First-principles data

crystal  symmetry  theory  result
CuS2O6F2 (copper(II) fluorosulfate)  P-1, no. 2  r2SCAN+rVV10  shear modulus G 16.8 GPa; Young's modulus (Y) 41.0 GPa; Poisson's ratio ν 0.22; mass density 3.10 g/cm^3; bulk modulus (K) 22.4 GPa; universal anisotropy 1.6
La3Mg7Pd4  C2/m, no. 12  r2SCAN  average net Bader charge per La atom 1.30 e; average net Bader charge per Mg atom 1.13 e; average net Bader charge per Pd atom -2.96 e
Fe3Pd4Cu  I4/mmm, no. 139  r2SCAN  calculated bandgap energy 0.00 eV
Sr3Te2S  P-3m1  r2SCAN+rVV10  energy spacing of the two uppermost valence bands 0.00 eV
La2Pt8Sn  Amm2, no. 38  r2SCAN  unscreened Drude plasma frequency ħω_p 3.56 eV; minimum unscreened plasma energy over polarizations 2.83 eV; lowest bulk plasmon energy 11.96 eV; plasmonic figure of merit −ε′/ε″ at 633 nm 0.21; opaque-surface solar absorptance α_sol 39 %; visible transmittance T_vis at a film thickness of 10 nm 24 %
Zr4N3S  P63/mmc, no. 194  r2SCAN  optical dielectric constant (real part, 633 nm) -12; imaginary relative permittivity (2nk) at 633 nm 25
RbNaOsF6  P312  r2SCAN  valence band edge splitting ΔE_v between spin channels 0.62 eV; opposite-spin conduction band edge above the CBM 2.19 eV
TlSrO2Cl  P21/m  r2SCAN  Tl–O nearest-neighbor distance 2.02 angstrom; Sr–O nearest-neighbor distance 2.46 angstrom; Tl–Cl nearest-neighbor distance 2.84 angstrom